Computed values

* CuAuSn [I4/mmm], +3% biaxial strain in the (001) plane, other dimensions held: HSE12s DOS near EF (about ±0.2 eV) 0.271 states/eV per atom, energy relative to the unstrained structure 19.34 meV per atom, average of the two in-plane principal stresses (tension taken as positive) 5.098 GPa
* trigonal Mg2 Sn1 Y3 [P3̄m1], (0001)-plane biaxial strain: -2.4%: rSCAN DOS near EF (about ±0.2 eV) 0.599 states/eV per atom
* MgLa3N [Pmmm]: HSE12s DOS near EF (about ±0.2 eV) 0.851 states/eV per atom
* tetragonal In1 Ir1 Rh6 [P4/mmm]: r2SCAN+SOC (remark: doubtful: the average over energy may be far from the value at the Fermi level itself, and can even change the other way) DOS near EF (about ±0.2 eV) 0.864 states/eV per atom
* orthorhombic Al1 Cu3 Pt1 [Imm2]: r2SCAN meta-GGA DOS near EF (about ±0.2 eV) 0.296 states/eV per atom, modulus of rigidity (Hill average) 62.31 GPa, E_VRH 166.7 GPa, Voigt-Reuss-Hill Poisson ratio ν_VRH 0.338, speed of sound (longitudinal, polycrystalline) 4.860 km s⁻¹, isotropic aggregate VS 2.407 km s⁻¹
* orthorhombic Co1 W5 [Cmmm], uniaxial strain ε = -0.75% along [100]: HSE06 hybrid DFT DOS near EF (about ±0.2 eV) 0.376 states/eV per atom, spin polarisation in the vicinity of the Fermi level 17.99 %, maximum spin magnetic moment on a single atom 2.072 μ_B
* orthorhombic La1 Pd1 Si2 [Cmcm], (001)-plane biaxial strain: +0.75%: r2SCAN meta-GGA DOS near EF (about ±0.2 eV) 0.375 states/eV per atom, energy relative to the unstrained structure 1.226 meV per atom, average of the two in-plane principal stresses (tension taken as positive) 1.335 GPa
* tetragonal Mg5 Zr4 [I4/mmm], biaxially strained by +2% in the (110) plane, cell otherwise fixed: DFT (PBEsol) DOS near EF (about ±0.2 eV) 0.744 states/eV per atom, energy relative to the unstrained structure 7.047 meV per atom, average of the two in-plane principal stresses (tension taken as positive) 2.447 GPa
* NbNi2Al5 [I4/mmm]: r2SCAN meta-GGA DOS near EF (about ±0.2 eV) 0.269 states/eV per atom, modulus of rigidity (Hill average) 97.26 GPa, E_VRH 239.6 GPa, elastic stiffness constant C11 276.2 GPa, elastic stiffness constant C12 69.63 GPa, elastic stiffness constant C13 100.3 GPa
* orthorhombic Co1 Cr1 [Pnma]: DFT-LDA DOS near EF (about ±0.2 eV) 1.175 states/eV per atom
* orthorhombic Co2 Se1 [Cmcm], at the lattice parameters of Co₂Te: SCAN+rVV10 DOS near EF (about ±0.2 eV) 0.792 states/eV per atom, spin polarisation in the vicinity of the Fermi level -39.19 %, maximum spin magnetic moment on a single atom 1.829 μ_B
* orthorhombic Ba2 In4 Ir1 Pt1 [Amm2], uniaxial strain ε = +1% along [010]: r2SCAN meta-GGA (remark: doubtful) DOS near EF (about ±0.2 eV) 0.383 states/eV per atom